At the PBEsol+D3(BJ) level, a 2D sheet of BiSbTe3 in No. 160 (1-layer slab) shows an average electron effective mass of 0.09 m_0.
According to DFT (PBE), Sc2In4O9 in Cm has an average electron effective mass of 0.26 m_0.